When LuAgF4 [P4/mmm] is calculated with PET-MAD-S 1.6 (machine-learned potential), the average volume per atom is 13.6 A^3/atom. When Sc2SbSe [P4/mmm] is calculated with r²SCAN, the average volume per atom is 23.1 A^3/atom.